Computed values

[PET-MAD-S 1.6 (machine-learned potential)] BaGe6N8 [Imm2]: bulk modulus = 123 GPa